{"compound": "Ag8GaAl4", "space_group": "Amm2, #38", "method": "r2SCAN", "DOS at E_F [per eV per atom]": 0.26}
{"compound": "Mg4Pt5Sb4", "space_group": "R3m, #160", "method": "r2SCAN", "DOS at E_F [per eV per atom]": 0.37}
{"compound": "Sc5Au4Ga", "space_group": "P4/mmm, #123", "method": "r2SCAN", "DOS at E_F [per eV per atom]": 0.58}
{"compound": "Ti8CN7", "space_group": "Fm-3m, #225", "method": "r2SCAN", "DOS at E_F [per eV per atom]": 0.38}
{"compound": "AuSb4", "space_group": "P2_1/c, #14", "method": "r2SCAN+rVV10", "DOS at E_F [per eV per atom]": 0.37}
{"compound": "Ba7Al(BO3)6", "space_group": "R-3, #148", "method": "r2SCAN", "DOS at E_F [per eV per atom]": 0.37}
{"compound": "YMgAlGe2", "space_group": "P3m1, #156", "method": "r2SCAN", "DOS at E_F [per eV per atom]": 0.13}
{"compound": "NiRu4Ir4", "space_group": "I4/mmm, #139", "method": "r2SCAN", "DOS at E_F [per eV per atom]": 0.84}
{"compound": "La2Pd5Zn12", "space_group": "R-3m", "method": "r2SCAN", "DOS at E_F [per eV per atom]": 0.49}
{"compound": "ScNi12", "space_group": "I4/mmm", "method": "r2SCAN", "DOS at E_F [per eV per atom]": 1.40}
{"compound": "ScIrPdGa", "space_group": "I-4m2, #119", "method": "r2SCAN", "DOS at E_F [per eV per atom]": 0.25}
{"compound": "Ba8Sr2In", "space_group": "P-1, #2", "method": "r2SCAN", "DOS at E_F [per eV per atom]": 0.71}
{"compound": "Ni4GeSi3", "space_group": "P21/m", "method": "r2SCAN", "DOS at E_F [per eV per atom]": 0.26}
{"compound": "CuS2F", "space_group": "C2221", "method": "r2SCAN+rVV10", "DOS at E_F [per eV per atom]": 0.12}
{"compound": "Y2Fe2O7", "space_group": "Fd-3m, #227", "method": "r2SCAN+U", "DOS at E_F [per eV per atom]": 0.17}
{"compound": "RbEuHgSe3", "space_group": "Cmcm, #63", "method": "r2SCAN+rVV10", "DOS at E_F [per eV per atom]": 0.49}
{"compound": "Ce5N4F", "space_group": "C2/m", "method": "r2SCAN", "DOS at E_F [per eV per atom]": 0.54}
{"compound": "YMg2Pd9", "space_group": "P4/mmm, #123", "method": "r2SCAN", "DOS at E_F [per eV per atom]": 0.92}
{"compound": "La2Rh4GaP3", "space_group": "P-4m2, #115", "method": "r2SCAN", "DOS at E_F [per eV per atom]": 0.68}
{"compound": "NiTi3S6", "space_group": "R-3, #148", "method": "r2SCAN", "DOS at E_F [per eV per atom]": 0.43}
{"compound": "HfCrAl6", "space_group": "P4/mmm", "method": "r2SCAN", "DOS at E_F [per eV per atom]": 0.26}
{"compound": "La2NiGe", "space_group": "Pnma, #62", "method": "r2SCAN", "DOS at E_F [per eV per atom]": 0.58}
{"compound": "HfCo6Zn5", "space_group": "Cmmm", "method": "r2SCAN", "DOS at E_F [per eV per atom]": 0.57}
{"compound": "Sr2AgZn6Al", "space_group": "C2/m, #12", "method": "r2SCAN", "DOS at E_F [per eV per atom]": 0.45}